DFT results

[PBE+D3(BJ)] ordered Ga0.5Al0.5InO3 (space group #8) (remark: doubtful: it includes the strain energy of another functional's geometry): energy of mixing from GaAl3O6 and GaIn3O6 in the Cm structure = 51.56 meV/atom